Computed values

aqueous [Mo(C3H2O4)(H2O)4]⁺ ion, octahedral, quartet, ligand bound by 2 carboxyl O; ligand, in any protonation state: malonate
functional: ωB97M-V/SMD//B3LYP-D4 with 12 explicit outer waters
total intrinsic atomic orbital (IAO) charge on the outer waters: 0.48 e

AlN (space group P6_3mc) doped with 6.7×10²⁰ cm⁻³ of O replacing 1.39% of the N atoms, neutral dopants in a periodic supercell, undoped r2SCAN lattice parameters, without SOC
functional: TASK on r2SCAN geometries
remark: the same calculation in HSE06 missed its lab check
c-axis electron conductivity mass of the pristine host under equivalent rigid-band n-type doping: 0.437 m₀
optical effective mass for E ⊥ c (pure host, rigid bands, equal electron count): 0.461 m₀

AlN in P63mc, recoiling Al atom, wurtzite structure, bonded to 4 N, 192-atom cell at 0 K, kicked along [-0.52 1 -0.48 0.13], 41° from pointing at a bonded neighbour, on a line that passes 0.4 Å from the Al atom 3.1 Å ahead
functional: r2SCAN molecular dynamics
largest single-atom E_kin excluding the struck atom, following a recoil of 35.7 eV: 6.3 eV
largest single-atom E_kin excluding the struck atom, following a recoil of 42.8 eV: 8.2 eV
largest single-atom E_kin excluding the struck atom, following a recoil of 51.4 eV: 10.4 eV
largest single-atom E_kin excluding the struck atom, following a recoil of 56.3 eV: 11.6 eV
largest single-atom E_kin excluding the struck atom, following a recoil of 61.6 eV: 13.1 eV

a 3-layer stack of α-In2Se3-type In2S3 (fourfold side down) in AbBcA BcCaB CaAbC stacking, sites lettered from the bottom, anions in capitals
functional: rev-vdW-DF2
remark: not checked against measurements; rough, as the gap is nearly or fully closed
VBM energy with the top-side vacuum level set to zero: -7.194 eV
E_C − E_vac,top: -7.242 eV

reaction Rh(EtCp)(cod)* → Rh(cyclo[C(CHCH3)CHCHCHCH])(cod)* + H* on Rh(211), cod: 1,5-cyclooctadiene
functional: harmonic transition-state theory on optB88-vdW//rev-vdW-DF2
remark: the same calculation in rev-vdW-DF2 missed its lab check on barriers; an adsorbate's ring lies on the surface, and has nearly left its metal
log10 of the rate constant of the forward reaction in s⁻¹ at 200 °C: 7.6
log10 of the rate constant of the forward reaction in s⁻¹ at 300 °C: 8.5
log10 of the rate constant of the forward reaction in s⁻¹ at 400 °C: 9.1

a-InGaZnO (In:Ga:Zn = 10:1:1), O atom (bonded to 3 In and 1 Zn; 3.69 Å from the defect) at an O vacancy with one H 3.6 Å away (charge -1; as H on metal; the missing O was bonded to 3 In and 1 Zn; the metals nearest to the vacant site are In at 1.7 Å, In at 2.0 Å, In at 2.3 Å, In at 3.5 Å and In at 3.9 Å)
functional: LAK on r2SCAN geometries
remark: such values missed their lab check; a learned potential made the glass; it may ionize in a larger cell; metals trap two of the electrons, and in HSE06 such forms are almost never as stable as charge +1
electric quadrupole coupling constant C_Q of the O-17 nucleus: 1.38 MHz

Si(100)-(2×1) with every dimer capped by one OH and one H, the OH groups aligned on one side of the row, O atom (in a molecule with no bond to the surface; bonded to C and Si; accepting 2 H bonds from O) of intact adsorbed SiMe3(OMe), coverage = 0.85/nm2
functional: r2SCAN ΔSCF on r2SCAN+rVV10 geometries
remark: not checked against measurements; the surface is metastable, as it has a lower form
core-level O 1s binding-energy shift (relative to O bonded to C and Si in gaseous SiMe3(OMe)): 0.11 eV
initial-state part of the O 1s shift (relative to O bonded to C and Si in gaseous SiMe3(OMe)): 1.57 eV
final-state (screening) part of the O 1s shift (relative to O bonded to C and Si in gaseous SiMe3(OMe)): -1.46 eV

Al3Ni2 in P-3m1, Zr in solid solution, chemical potentials bounded by the elemental phases or spontaneous vacancy formation, competing compounds not considered
functional: RPBE on r2SCAN geometries
remark: the same calculation in r2SCAN missed its lab check; this route is in doubt
equilibrium E_a for Ni-vacancy-assisted diffusion from the ground-state site, Ni-rich: 6.10 eV
equilibrium activation energy for diffusion by the Al vacancy mechanism, relative to its most stable site (Ni-rich limit): 2.30 eV
equilibrium activation energy for diffusion by the Ni vacancy mechanism, relative to its most stable site (Al-rich limit): 2.17 eV
equilibrium E_a for Al-vacancy-assisted diffusion from the ground-state site, Al-rich: 3.33 eV

(101) surface of α-cristobalite SiO2 with 4.9 Q³ silanols/nm², band of the O-H stretch of weakly hydrogen-bonded OH bonded to Si (the higher in wavenumber of 2 such; 2 modes per cell) at the reacting site before the step Zr-O-H* + HfCl4 → Zr-O-HfCl3* + HCl (earlier: ZrCl4 binds at O-H and loses Cl as HCl, then H2O replaces the grafted group's Cl with OH, releasing HCl (three times)), cell area 1.6 nm²
functional: rev-vdW-DF2
mean bond distance of the stretching bonds: 0.976 Å

reaction Al(CH3CH(CH2)CH3)3(g) + Ru(CO)5(g) → RuAl(s) + 3 CH3C(CH2)CH3(g) + 5 CO(g) + 3/2 H2(g)
functional: RPBE//rev-vdW-DF2
remark: this method missed its lab check, putting depositions too far uphill
reaction energy without zero-point or thermal corrections: 3.29 eV
reaction free energy at 200 °C with each gas at 1 bar: -2.50 eV
reaction free energy at 300 °C with each gas at 1 bar: -3.55 eV
reaction free energy at 400 °C with each gas at 1 bar: -4.61 eV

a Si dangling bond (backed by two C and one O) near the interface of SiO2 on 3C-SiC(001), 0.8 Å into the 3C-SiC from interface 1, total charge 0, reaction: Si• + H2 → Si-H + H
functional: LC-ωPBE
remark: one path at one site in one model; may include a change elsewhere in the stack; the reactants have a lower arrangement; the products have a lower arrangement; the same calculation in HSE06 missed its lab check
reaction energy (negative = exothermic): 0.58 eV

slab of orthorhombic Hf0.5Zr0.5O2 between the (001) faces of two tungsten electrodes, with a further 6.0 O atoms per square nanometre, W atom (bonded to 1 C at 1.92 Å, 2 O at 2.00 to 2.15 Å and 5 W at 2.71 to 3.40 Å; bonded to the added C; 0.3 Å outside the electrode's outer plane that the polarization points towards) at C on O's site (in the electrode's outer plane that the polarization points towards) in a stack
functional: LAK ΔSCF on r2SCAN geometries
remark: atoms' shifts narrowly missed their lab check; one small model of the interface; the stack has a lower, rebuilt form; atoms move off their sites
ΔBE (W 4f, same atom, with defect minus without): 0.05 eV